Computed values

With PBEsol, we obtain for polar orthorhombic (Pca21) HfO2 with La on 6.25% of the cation sites and compensating vacancies on 1.56% of the O sites ((001) film with εxx = εyy = 0% in the film plane, one Hf30La2O63 SQS supercell, homogeneous reversal, former spacer layers carrying the polarization afterwards and former polar layers acting as spacers) (remark: not checked against measurements) a polarization switching barrier of 40.9 meV per formula unit, an energy difference between the reversed and initial states at fixed dopant positions of 28.7 meV per formula unit and a spontaneous polarization Ps (half the switched charge along c) of 47.3 μC cm⁻².

Calculations on a complex of a Sc atom occupying a Hf lattice site and a Nb atom occupying a Hf lattice site in monoclinic hafnium oxide (P21/c) (charge -1, spin 1/2, about C1 symmetry, nucleus: Hf with 7 O at 2.05 to 2.26 Å, 3.29 Å from the atom with the most spin) with r2SCAN on HSE06 geometries (remark: hardly checked against measurements for such a metal; the isotropic part lacks core polarization) yield an isotropic component of the ¹⁷⁷Hf hyperfine tensor of 7.30 MHz and a dipolar ¹⁷⁷Hf hyperfine coupling constant T (A∥ = a_iso + 2T) of 0.26 MHz.

Calculations on a Co atom occupying an Ir lattice site in orthorhombic iridium monosilicide (Pnma) (Δμi ≤ 0 and vacancy E_f ≥ 0 as the only bounds on the rich limits, no limits from other compounds) with r2SCAN (remark: not checked against measurements) yield a solution energy of Co under Ir-rich conditions, relative to bulk Co of 0.58 eV and a solution energy of Co under Si-rich conditions, relative to bulk Co of -0.89 eV.

Calculations on the aqueous conversion of [Bi(C2H3O2)(OH)(H2O)4]⁺ (pentagonal pyramidal, singlet, ligand bound by 1 carboxyl O) to [Bi(C2H3O2)(OH)(H2O)2]⁺ (square pyramidal, singlet, ligand bound by 2 carboxyl O) (balanced by liquid water; ligand, in any protonation state: acetate) with ωB97M-V/SMD//B3LYP-D4 with no outer waters (remark: not checked against measurements) yield a standard Gibbs free energy change at 25 °C of -11.2 kJ mol⁻¹.

Calculations on Be on C's site next to Mg on C's site in C (Fd-3m) (charge -2, atom: Mg with 1 Be at 1.92 Å and 12 C at 1.92 to 2.60 Å, part of the defect) with HSE06 ΔSCF on r2SCAN geometries (remark: such values missed their lab check, which had only other elements; one k-point can split like atoms by about 0.3 eV; the frozen core may make Mg's shifts 10 to 20% too large) yield a ΔEB(Mg 2p) relative to Mg_C (q = -2) of 1.36 eV.

Calculations on Ge on Zr's site next to Ge on Zr's site in monoclinic ZrO2 (P21/c) (in its lowest form at each charge) with DD-r2SCAN (remark: not checked against measurements) yield an E(0/2-) - E_VBM of 4.27 eV, a pressure dependence of the (0/-2) level above EV, d(ET − EV)/dP of 34 meV/GPa and a pressure derivative of the (0/-2) level depth below the conduction-band minimum of -32 meV/GPa.

With r2SCAN, we obtain for an O atom (bonded to 3 In and 1 Zn; 2.51 Å from the defect) at an O vacancy holding two H (charge 0; as two H on metals; the missing O was bonded to 3 In and 1 Zn; nearest metals In at 2.0 Å, Zn at 2.1 Å, In at 2.2 Å, In at 2.3 Å and Zn at 3.6 Å) in In-Ga-Zn oxide (amorphous, 2:1:2 metal atomic ratio) (remark: not checked against measurements; a learned potential made the glass; with the core hole its sign may differ) an initial-state O 1s core-level binding energy shift relative to the O average in the defect-free film of 0.15 eV and a ΔEB(O 1s, initial state) with respect to the same site in the defect-free cell of -0.28 eV.

Calculations on a surface O atom (bonded to H and Si, and to W of the adsorbate; donating an H bond to O; 0.2 Å below the adsorbate-free surface's top heavy atom) beside intact adsorbed WCl5 on α-cristobalite SiO2(101) with 4.9 single silanols per nm² (coverage 0.61 per nm²) with r2SCAN on r2SCAN+rVV10 geometries yield an initial-state Bader charge of O (no core hole) of -1.58 e and a Bader charge on core-ionised O, counting the hole's positive charge of -1.07 e.

With optB88-vdW//rev-vdW-DF2, we obtain for decomposition of adsorbed Rh(CH2CHCH2)(CO)2 to adsorbed Rh(CO)2 and adsorbed CH2CHCH2 on Rh(211) with 7.5 preadsorbed O atoms per nm² (1.07 nm² of surface per periodic cell) (remark: the same calculation in rev-vdW-DF2 missed its lab check on clean surfaces' barriers; the layer rearranges into a higher form than its reference, and a lower one may exist) a transition-state energy relative to the adsorbed reactant of 0.14 eV and an energy of the activated complex relative to the reactant in the gas phase of -2.16 eV.

Calculations on reacted ClF3 (split into ClF (on Pt) and 2 × F (on Pt)) on pristine platinum (111) substrate (at a coverage of 0.94/nm²) with r2SCAN on r2SCAN+rVV10 geometries (remark: other products may be lower) yield a Φ (with adsorbate) of 6.33 eV.

Calculations on a complex of a Ga-on-As antisite and a C atom occupying an As lattice site in ZB gallium arsenide (charge 0, spin 1/2, about Cs symmetry, nucleus: Ga with 4 As at 2.45 to 2.48 Å, 6.04 Å from the atom with the most spin, mean of 2 alike) with DD-PBE0 on HSE06 geometries (remark: probably depends on the cell's size) yield a Voronoi spin population of the atom of 0.013 electrons.

Calculations on one He atom in a-Sc2O3 (lowest-energy solute site in one amorphous cell, centred 2.48 Å from the nearest atom of the solute-free host, minimum solute–host separation r(He–Sc) = 2.49 Å) with rev-vdW-DF2 on r2SCAN+rVV10 geometries (remark: not checked against measurements; a learned potential made the glass) yield an E_sol (vs. free gas, < 0 if bound) of 0.28 eV.

Calculations on an ordered monolayer of the carboxylic acid C13H10O2 (R-COOH → RCOO* + ½ H2, R = biphenyl-4-yl) on pristine (110) facet of Ta with optB88-vdW on rev-vdW-DF2 geometries (remark: this kind of calculation missed its lab check; at one density or more, a carboxylate has bent over, and binds through its carbon too) yield a most favourable monolayer density in terms of energy per molecule (of 3.72, 4.35 and 5.21) of 3.72 molecules/nm².

Calculations on a free-standing Hf0.5Zr0.5O2 slab (parent phase: tetragonal P42/nmc, orientation: (101), cation layers: 6) (indexed on a 3.6 × 3.6 × 5.2 Å cell, Hf and Zr in alternate planes, with 2 H2O taken up on each face, doped with 2 Gd for Hf and 1 O vacancy per 45 Å² cell, dopants in the second cation layer at the face with the higher vacuum level before doping) with r2SCAN+rVV10 (remark: not checked against measurements; includes a lasting rearrangement of the host; includes a move of the O vacancy to the surface) yield a solution energy E_sol referenced to C-type Gd2O3 and monoclinic HfO2 of -0.463 eV per Gd.

Calculations on the reactant-side complex (gas-phase oxidative addition, IrH(PF3)3 + N2H4 → IrH(NH2)2(PF3)3) (singlet state) with ωB97X-D3(BJ) yield a N···N separation for the bond broken by the reaction of 1.43 Å, a Mayer BO for the N-N bond that undergoes cleavage of 1.05, an Ir–N distance for the shorter bond formed in the reaction of 2.26 Å, an Ir-N Mayer index, shorter of the reaction's new bonds of 0.35, a r(Ir–N) for the longer of the bonds formed in the reaction of 3.12 Å and an Ir–N bond order (Mayer) for the longer of the bonds formed in the reaction of 0.00.

With DD-PBE0 on HSE06 geometries, we obtain for Fe on La's site in hexagonal La2O3 (P-3m1) (charge +2, spin 7/2, about Cs symmetry) a total iron spin population of 4.17 electrons, a total lanthanum spin population of 0.02 electrons and a total oxygen spin population of 2.81 electrons.